Calculated properties

cubic PZO (space group Pm-3m, No. 221), Pmmm initial structure | SevenNet-l3i5 (machine-learned potential) | energy of formation -2.38 eV per atom
rhombohedral HgK₄P₂ (space group R-3m, No. 166) | SevenNet-l3i5 (machine-learned potential) | energy of formation -0.41 eV per atom
trigonal mercury telluride (space group P3₂21, No. 154) | DFT (PBEsol) | energy of formation -0.13 eV per atom [experiment: HgTe (F-43m): formation enthalpy -33.9 kJ/mol (298 K)]
hexagonal silica (space group P6₅22, No. 179) | revPBE (remark: doubtful: it includes the strain energy of another functional's geometry) | energy of formation -2.66 eV per atom [experiment: SiO2 (crII): formation enthalpy -910.7 kJ/mol, or -3.1463 eV/atom (298.15 K)]
rhombohedral ordered CoGe₀.₂₅Si₀.₇₅ (space group R3, No. 146) | DFT (PBE) (remark: doubtful: it includes the strain energy of another functional's geometry) | energy of formation -0.45 eV per atom
HfTaMoC3 (space group P-3m1), P-3m1 order with 33% unlike pairs | r2SCAN meta-GGA | energy of formation -0.63 eV per atom
Ba2BiTaO6 (space group Amm2), started as Amm2 | SCAN (remark: doubtful: it includes the strain energy of another functional's geometry) | energy of formation -2.66 eV per atom
trigonal CNbTa (space group P3m1, No. 156), P3m1 chemical order, 40% hetero-pairs | DFT (PBE) | energy of formation -0.61 eV per atom
monoclinic GaInO₃ (space group C2/m, No. 12) | SevenNet-0 (machine-learned potential) | energy of formation -1.66 eV per atom
Zr2NS (space group R-3m) | SevenNet-0 (machine-learned potential) | energy of formation -1.58 eV per atom
orthorhombic ordered Cd₀.₂₅Zn₀.₇₅ (space group Pmm2, No. 25) | MACE-MPA-0 (machine-learned potential) | energy of formation 0.06 eV per atom
monoclinic Cd₂HfO₆Sn (space group C2/m, No. 12) | LAK (remark: doubtful: it includes the strain energy of another functional's geometry) | energy of formation -2.35 eV per atom